(212) triclinic Mn-Ga compound MnGa<sub>2</sub> surface (space group P-1)
functional: r2SCAN meta-GGA
specific surface energy: 1.00 J m-2

(100) spinel magnesium thioaluminate surface
functional: r2SCAN meta-GGA
remark: may be polar
specific surface energy: 0.86 J m-2

(10-11) hexagonal Y-Mn-Ir compound Y<sub>2</sub>MnIr<sub>3</sub> surface (space group P6<sub>3</sub>/mmc)
functional: r2SCAN meta-GGA
specific surface energy: 1.87 J m-2

(110) KSbO3-type Bi<sub>3</sub>O<sub>11</sub>Ru<sub>3</sub> surface
functional: r2SCAN meta-GGA
specific surface energy: 1.05 J m-2

(010) orthorhombic chromium molybdenum oxide CrMoO<sub>4</sub> surface (space group Cmmm)
functional: r2SCAN meta-GGA
specific surface energy: 0.97 J m-2

(102) tetragonal lithium barium telluride Li<sub>2</sub>BaTe<sub>2</sub> surface (space group I4/mmm)
functional: r2SCAN meta-GGA
specific surface energy: 0.36 J m-2

(100) rock-salt manganese mononitride surface (space group Fm-3m)
functional: r2SCAN meta-GGA
specific surface energy: 0.98 J m-2

(130) orthorhombic titanium nickel oxide Ti<sub>3</sub>NiO surface (space group Cmcm), non-spin-polarized
functional: r2SCAN meta-GGA
specific surface energy: 1.85 J m-2

(02-21) rhombohedral Sc-Mg-Co compound Sc<sub>3</sub>MgCo<sub>8</sub> surface (space group R3m)
functional: r2SCAN meta-GGA
specific surface energy: 2.14 J m-2

crystalline pyrazine (C<sub>4</sub>H<sub>4</sub>N<sub>2</sub>), (201) slab
functional: r2SCAN+rVV10
specific surface energy: 0.15 J m-2

(01-12) rhombohedral Ca<sub>2</sub>FP surface (space group R-3m)
functional: r2SCAN meta-GGA
remark: perhaps lowered by a distortion
specific surface energy: 0.35 J m-2

(210) orthorhombic calcium gallium arsenide CaGaAs surface (space group Pnma)
functional: r2SCAN meta-GGA
specific surface energy: 0.68 J m-2